LDA on r²SCAN+rVV10 geometries predicts that substitutional Y_Zr defect at the (010) 180° domain wall of Pca2_1 ZrO$_{2}$ (tetragonal mode preserved across the wall, polar layers in registry, charge state -1, defect at (0, 0, 0) in the nonpolar parent cell, one defect per 54 Å² of wall) (remark: not checked against measurements; uncorrected for its images' field, which can attract the wall) has a defect-to-DW binding energy (positive means attraction) of 0.207 eV and an absolute domain-to-domain energy difference of the defect of 0.001 eV. r²SCAN+rVV10 gives a free-standing (101) slab of polar orthorhombic (Pca21) HfO$_{2}$ with 8 cation layers (polarization along c, fluorine substituted for oxygen 2:1 on both surfaces, 2 O replaced per surface per 36 Å² cell) (remark: not checked against measurements; it may have no barrier to the lower form; only metastable) a mean bond length of F bound to 1 cation (at the polarization's negative face) of 1.89 Å, a mean Bader charge of F bound to 1 cation (at the polarization's negative face) of -0.67 e, an average metal–fluorine bond distance for F bonded to 2 cations at the negatively poled surface of 2.13 Å, an average Bader charge of 2-fold cation-coordinated fluorine at the negatively polarized surface of -0.75 e, an average metal–oxygen bond distance for O bonded to 3 cations at the negatively poled surface of 2.05 Å and an average Bader charge of 3-fold cation-coordinated oxygen at the negatively polarized surface of -1.29 e. r²SCAN-D4//ωB97X-D3(BJ) predicts that the product complex of the gas-phase reaction MoH2Cp2 + Si(OSiH3)3 → MoHCp2 + SiH(OSiH3)3 (doublet; second reactant: a molecular model of an E′ centre, which is a threefold Si with an unpaired electron; surface modeled: silica) (remark: not checked against measurements) has a relative enthalpy at 298 K (vs. separated reactants) of -132.1 kJ/mol. rev-vdW-DF2 predicts that Mo((CH3)3CN)2(CH3NCH2)(N(CH3)2) adsorbed on Mo(110) precovered with 4.6 CN per nm² (simulation cell of 1.75 nm² in the surface plane) (remark: the layer rearranges into a higher form than its reference, and a lower one may exist) has a minimum Mo(ads)-Mo(surf) bond distance of 2.62 Å, a nearest surface Mo distance from adsorbate C of 2.40 Å, a nearest surface Mo distance from adsorbate N of 1.96 Å, a maximum Mo-N bond length within the adsorbate of 2.34 Å, a maximum C-N bond length within the adsorbate of 1.50 Å and a longest C–C bond in the adsorbed species of 1.54 Å. rev-vdW-DF2 predicts that an ordered monolayer of the sulfonic acid C4H10O3S (R-SO3H → RSO3* + ½ H2, R = butyl) on clean W(110) (surface density 4.72 molecules per nm², 1 in each cell) (remark: this kind of calculation missed its lab check; such tilts were far too large) has a tail tilt angle θ from the surface normal of 41 deg. r²SCAN+rVV10 predicts that the reaction NH3(g) → N(surface) + 3/2 H2(g) on Cu(100) + 7.9 N/nm² (adsorbed on the bare surface) (lateral cell area of 1.01 nm²) (remark: this method missed its lab check) has an integral reaction energy at this coverage, averaged from zero coverage of 1.05 eV. PBEsol on r²SCAN geometries predicts that substitutional Mn solute on the Ru site at a coherent (10-12) twin boundary in Ru in P6$_{3}$/mmc, no. 194 (remark: not checked against measurements; this method finds another magnetic state) has a segregation energy at the smaller site in the fault plane (negative = bound) of -0.509 eV. PBEsol ΔSCF on r²SCAN+rVV10 geometries gives a C atom (in a molecule with no bond to the surface; bonded to H and 2 C; one of 5 alike) of intact adsorbed PhSH on amorphous SiO$_{2}$ with 4.1 Si-CH$_{3}$ groups/nm² (coverage = 0.69/nm2) (remark: not checked against measurements; one small patch, and a learned potential made the glass) a core-level C 1s binding-energy shift (relative to C bonded to H and 2 C in gaseous PhSH, 1.39 and 1.40 Å from its heavy neighbours) of -1.18 eV. RPBE//r²SCAN+rVV10 predicts that the reaction Cu(NMe3)* + 2 Cl* → Cu vacancy + CuCl2(NMe3)(g) at a top Cu atom (originally bonded to 4 Cl) on CuCl2(001) (1.67 nm² cell) (remark: not checked against measurements; a lower magnetic state may exist; a state may be metastable; its electronic state is in doubt) has an energy change on desorption of the etch product of 0.07 eV. HSE06 on r²SCAN geometries gives an O atom (bonded to 3 In at 2.03 to 2.15 Å) in amorphous InGaZnO4 of low density (4.75 g/cm³) (defect-free, quenched sample 6) (remark: such values missed their lab check; a learned potential made the glass) a C_Q (e²qQ/h) of ¹⁷O of 6.20 MHz. rev-vdW-DF2 gives the RhH adsorbate on the Al/Rh-terminated RhAl(110) facet a nearest surface Al distance from adsorbate Rh of 2.34 Å, a minimum Rh(ads)-Rh(surf) bond distance of 2.77 Å, a nearest surface Rh distance from adsorbate H of 1.76 Å and an internal Rh-H bond length of the adsorbate of 1.73 Å. rev-vdW-DF2 gives the reaction Cu(acac)2* → Cu(acac)* + acac* on Al-terminated θ-CuAl2(001) precovered with 21.9 Cu per nm² (1.83 nm² cell, acac: acetylacetonate) (remark: this method missed its lab check on clean surfaces' barriers; the surface itself rearranges; the layer rearranges into a lower form than its reference; an adsorbed state may be short-lived; it may split as it lands; the barrier may be far too high, as the path may not begin at the reactant's lowest pose; counts from the reactant's rearranged layer; the layer is metastable) an activation barrier relative to the adsorbed reactant of 0.38 eV.